## Ir8Ni [I4/mmm], at 15 GPa
OFR2 results
calculated band gap Eg: 0.00 eV

## Ir7In [Fm-3m]
rMS-RPBEl results
ΔEf: 0.07 eV/atom